compound; space group; method; result
barium copper tin selenide BaCu2SnSe4; Ama2; r2SCAN+rVV10; "5p orbital population per Ba atom (occupied states) 6.0; VBM-referenced center of mass of the occupied Ba 5p partial DOS -13.13 eV; 3d orbital population per Cu atom (occupied states) 9.8; VBM-referenced center of mass of the occupied Cu 3d partial DOS -1.86 eV; 5s orbital population per Sn atom (occupied states) 1.3; VBM-referenced center of mass of the occupied Sn 5s partial DOS -8.46 eV"
Ba2Ga3Al; Fmmm; r2SCAN; "5p orbital population per Ba atom (occupied states) 6.0; occupied Ba 5p band center relative to the Fermi level -13.70 eV; 4s orbital population per Ga atom (occupied states) 1.2; occupied Ga 4s band center relative to the Fermi level -6.21 eV; 4p orbital population per Ga atom (occupied states) 2.6; occupied Ga 4p band center relative to the Fermi level -1.93 eV"